Simulation summary

Task: estimate the GGA-PBEsol result for chalcopyrite LiInTe2 in I-42d.
Answer: ΔHf -0.58 eV atom⁻¹

Q: What does HSE give for KCdCl3 in Pm-3m?
A: The theoretical electronic band gap is 2.75 eV.